Computed values

formula  system  theory  remark  result
amorphous Si<sub>3</sub>N<sub>4</sub> with 4.3 NH<sub>2</sub> and 4.3 NH per 100 Å² of surface  reaction N-H* + HfCp2Cl2 → N-Hf(C5H5)2Cl* + HCl (HfCp2Cl2 = dichlorobis(cyclopentadienyl)hafnium), in-plane cell area 1.16 nm²  r2SCAN+rVV10  not checked against measurements; its edge-sharing tetrahedra may be unusually reactive; one patch of a glass that a learned potential made; the slab has a lower form  overall reaction energy, separated reactants to separated products 0.54 eV
phosphorus-doped oxide (PSG) with 1 P per 8 Si (Si<sub>32</sub>P<sub>4</sub>O<sub>74</sub> cell)  reaction P=O + HF → P(F)-OH of one molecule with one P=O bond, lowest of all such bonds tested  r2SCAN+rVV10  this method missed its lab check on reaction energies; the glass is a bond-switching model  energy of the product minus that of the free molecule plus the empty glass -0.48 eV
(110)-oriented silicon terminated with one hydrogen per topmost surface atom  reaction PH2(tBu) → PH(tBu)* + H* (opening one of the surface's Si-Si bonds; PH2(tBu) = (tert-butyl)phosphine), in-plane cell area 1.25 nm²  ωB97M-V//r2SCAN+rVV10  not checked against measurements  reaction energy from the separated reactants to the adsorbed products 0.02 eV
BHOC(CF<sub>3</sub>)(CHC(CF<sub>3</sub>)(O))* → BOC(CF<sub>3</sub>)(CHC(CF<sub>3</sub>)(O))* + H* on Rh(111)  -  r2SCAN+rVV10//rev-vdW-DF2  not checked against measurements; the slab's lower magnetic state isn't used  reaction energy E<sub>rxn</sub>, non-interacting separate adsorbates -0.10 eV
bond scission of adsorbed CNH<sub>2</sub> that gives CNH* and H* on tungsten (110)  -  RPBE//rev-vdW-DF2  not checked against measurements  reaction energy E<sub>rxn</sub>, non-interacting separate adsorbates -0.45 eV
Si(001)-(2×1):H with rebonded SB steps  reaction Cl(g) + H* → HCl(g) (abstraction by a radical) at a surface Si atom that is rebonded to a step, in-plane supercell area 4.73 nm²  HSE06-D3(BJ)//r2SCAN+rVV10 with a CCSD(T) cluster correction  not checked against measurements; the path is probably at a poor site  reaction energy ΔE, separated reactants → separated products -0.96 eV; energy of reaction from isolated reactants to adsorbed products, before any product desorbs -1.09 eV; ΔE<sub>des</sub> of the gaseous product 0.14 eV
C–O bond scission of adsorbed CO to C* and O* on Mo(111)  -  optB88-vdW//rev-vdW-DF2  not checked against measurements  reaction energy E<sub>rxn</sub>, non-interacting separate adsorbates -0.90 eV
a-Al<sub>2</sub>O<sub>3</sub> with an OH site density of 7.2 sites/nm²  reaction O-[C3H9Si]* + MoO2Cl2 → O-MoOCl2(O[C3H9Si])* at a full inhibitor layer of (dimethylamino)trimethylsilane (bound by SiMe3(NMe2) + H* → SiC3H9* + C2H7N; 2.7 per nm²), less one molecule per cell,, in-plane cell area 1.11 nm²  optB88-vdW//r2SCAN+rVV10  not checked against measurements; one patch of a glass that a learned potential made; the slab has a lower form  reaction energy from the separated reactants to the adsorbed products -1.33 eV
bare TiN(100) surface  reaction HfCl4 → HfCl3* + Cl* at a full inhibitor layer of butanal (bound by butanal → C4H7O* + ½ H2; 5.6 per nm²), less one molecule per cell,, in-plane cell area 1.78 nm²  rev-vdW-DF2//r2SCAN+rVV10  not checked against measurements; other bonds change too  reaction energy from the separated reactants to the adsorbed products -1.38 eV
Ru(0001) + 4.0 Cl nm⁻² (terrace)  etch step *RuOCl2 + *Cl → RuOCl3(g) (the Ru is an adatom, and takes Cl from the terrace), 1.01 nm² slab cell  RPBE//r2SCAN+rVV10  not checked against measurements; the open-shell product is less sure  ΔE to the separated products 3.35 eV; energy change on desorption of the gaseous product 2.69 eV; product desorption energy from the most stable adsorption geometry found 3.25 eV
the reaction cyclo[CH(SiH2)CHCHCHCH]* → (Cp)* + SiH2* on Ni/Si-terminated NiSi(111)  -  RPBE//rev-vdW-DF2  not checked against measurements  reaction energy E<sub>rxn</sub>, non-interacting separate adsorbates -0.51 eV
the reaction H2O* → OH* + H* on Si-terminated IrSi(011) (axes b < a < c)  -  RPBE//rev-vdW-DF2  not checked against measurements  reaction energy E<sub>rxn</sub>, non-interacting separate adsorbates -0.87 eV
amorphous MoO<sub>3</sub> with 4.1 OH/nm² (model of the native oxide on Mo)  reaction O-H* + MoCl5 → O-MoCl4* + HCl at a full inhibitor layer of aniline (bound by aniline + OH* → C6H6N* + H2O; 2.7 per nm²), less one molecule per cell,, in-plane cell area 1.46 nm²  HSE06-D3(BJ)//r2SCAN+rVV10  not checked against measurements; one patch of a glass that a learned potential made; the separated products may be too high  overall reaction energy, separated reactants to separated products -1.20 eV
reaction Ir(cod)(Cp)* → Ir(cyclo[CCH2CH2CHCHCH2CH2CH])(Cp)* + H* on Ir(211)  cod: 1,5-cyclooctadiene  RPBE//rev-vdW-DF2  this method puts whole depositions too far uphill  reaction energy E<sub>rxn</sub>, non-interacting separate adsorbates -2.40 eV
amorphous SiO2 with 4.1 OH per nm²  reaction OH* + tBuCOOH → O2CtBu* + H2O (tBuCOOH = pivalic acid), 1.45 nm² cell  HSE06-D3(BJ)//r2SCAN+rVV10  not checked against measurements; one patch of a glass that a learned potential made; the slab has a lower form  reaction energy from the separated reactants to the adsorbed products -0.43 eV; overall reaction energy, separated reactants to separated products -0.16 eV; gaseous product desorption energy 0.28 eV
elementary step SiH<sub>3</sub>SiH<sub>2</sub>SiH<sub>2</sub>* → SiH<sub>3</sub>SiH<sub>2</sub>* + SiH<sub>2</sub>* on Ni-terminated δ-phase Ni<sub>2</sub>Si(100) (b < a < c setting)  -  r2SCAN+rVV10//rev-vdW-DF2  not checked against measurements; an adsorbate has partly split; a bond is so stretched that an adsorbate may be little more than its pieces  reaction energy E<sub>rxn</sub>, non-interacting separate adsorbates -0.39 eV
dissociation step Mo(NH<sub>3</sub>)F<sub>6</sub>(ad) → MoF<sub>6</sub>(ad) + NH<sub>3</sub>(ad) on β-Mo<sub>2</sub>N(001) with mixed Mo/N termination  -  RPBE//rev-vdW-DF2  this method puts whole depositions too far uphill; the program warned about an electronic state  reaction energy E<sub>rxn</sub>, non-interacting separate adsorbates 0.17 eV
TiF<sub>3</sub>* → TiF<sub>2</sub>* + F* on the Al-terminated Al<sub>3</sub>Ti(110) surface  -  r2SCAN+rVV10//rev-vdW-DF2  this method puts whole depositions too far uphill; may include the slab's own magnetism  reaction energy E<sub>rxn</sub>, non-interacting separate adsorbates 0.63 eV
elementary step SiH<sub>3</sub>N(CH<sub>3</sub>)<sub>2</sub>* → N(CH<sub>3</sub>)<sub>2</sub>* + SiH<sub>3</sub>* over the Si termination of C49-TiSi<sub>2</sub>(021) indexed with a < c < b  -  rev-vdW-DF2  not checked against measurements; the surface itself rearranges  reaction energy E<sub>rxn</sub>, non-interacting separate adsorbates -0.63 eV
OH/H-terminated GaN(10-10) (one OH per surface Ga, one H per surface N)  etch step *NH + HBr(g) → Br (held as an anion, near the surface but with no covalent bond to it) + *NH-H (HBr splitting its H-Br bond), A<sub>cell</sub> = 0.99 nm²  RPBE//r2SCAN+rVV10  not checked against measurements; other bonds change too  E(product) − E(separated reactants) -0.36 eV
reaction Ru(Me-amd)2(CO)2* + H* → Ru(Me-amd)(CO)2* + HMe-amd* on Al-terminated RuAl(100)  HMe-amd: N,N'-dimethylacetamidine, Me-amd: N,N'-dimethylacetamidinate  r2SCAN+rVV10//rev-vdW-DF2  this method puts whole depositions too far uphill  reaction energy E<sub>rxn</sub>, non-interacting separate adsorbates -3.16 eV
reaction NiO(EtCp)* → NiO* + (EtCp)* on Ni(111)  -  optB88-vdW//rev-vdW-DF2  this method puts whole depositions too far uphill  reaction energy E<sub>rxn</sub>, non-interacting separate adsorbates 0.36 eV
a-HfO<sub>2</sub> with an OH site density of 6.7 sites/nm²  reaction [C6H5S]* + HfCl4 → Cl* + [C6H5S]HfCl3 at a full inhibitor layer of benzenethiol (bound by PhSH + OH* → C6H5S* + H2O; 4.2 per nm²), less one molecule per cell,, in-plane cell area 1.19 nm²  HSE06-D3(BJ)//r2SCAN+rVV10  not checked against measurements; in the adsorbed product the ligand only bridges to the surface; one patch of a glass that a learned potential made  reaction energy from the separated reactants to the adsorbed products -1.07 eV
amorphous WO<sub>3</sub>, OH coverage 4.1 nm⁻² (native WOx model)  reaction O-H* + MoO2Cl2 → O-MoO2Cl* + HCl at a full inhibitor layer of acetic acid (bound by AcOH + OH* → C2H3O2* + H2O; 3.4 per nm²), in-plane cell area 1.46 nm²  optB88-vdW//r2SCAN+rVV10  not checked against measurements; one patch of a glass that a learned potential made  reaction energy from the separated reactants to the adsorbed products -0.05 eV; overall reaction energy, separated reactants to separated products 0.39 eV
bare RuO<sub>2</sub>(110) surface  reaction aniline → C6H6N* + H* (by C-H scission), in-plane cell area 1.18 nm²  rev-vdW-DF2//r2SCAN+rVV10  not checked against measurements; its electronic state is in doubt; r2SCAN+rVV10's magnetism here may be an artefact  reaction energy from the separated reactants to the adsorbed products -2.25 eV
dissociation of adsorbed CH<sub>3</sub>Cl into adsorbed CH<sub>3</sub> and adsorbed Cl on the Ru/Si-terminated (110) surface of CsCl-type RuSi  -  optB88-vdW//rev-vdW-DF2  not checked against measurements  reaction energy E<sub>rxn</sub>, non-interacting separate adsorbates -0.50 eV
bond scission of adsorbed CH<sub>2</sub>C that gives CHC* and H* on platinum (111)  -  RPBE//rev-vdW-DF2  not checked against measurements  reaction energy E<sub>rxn</sub>, non-interacting separate adsorbates 1.04 eV
the reaction MoOCl4* + H* → MoOCl3* + HCl* on Si-terminated hexagonal MoSi2(10-11)  -  rev-vdW-DF2  this method puts whole depositions too far uphill  reaction energy E<sub>rxn</sub>, non-interacting separate adsorbates 0.67 eV
reaction hfac* → CF2C(O)CHC(CF3)O* + F* on Al-terminated θ-CuAl2(001)  hfac: hexafluoroacetylacetonate  optB88-vdW//rev-vdW-DF2  not checked against measurements; the surface itself rearranges  reaction energy E<sub>rxn</sub>, non-interacting separate adsorbates -1.80 eV
cyclo[CCHCH<sub>2</sub>CHCHCHCHCH](ads) + O(ads) → cyclo[CCCH<sub>2</sub>CHCHCHCHCH](ads) + OH(ads) on Cu(111)  -  optB88-vdW//rev-vdW-DF2  not checked against measurements  reaction energy E<sub>rxn</sub>, non-interacting separate adsorbates -0.27 eV
the reaction CH3NCH* → CH3NC* + H* on Sc/Si-terminated ScSi(010) (axes c < a < b)  -  r2SCAN+rVV10//rev-vdW-DF2  not checked against measurements  reaction energy E<sub>rxn</sub>, non-interacting separate adsorbates -0.01 eV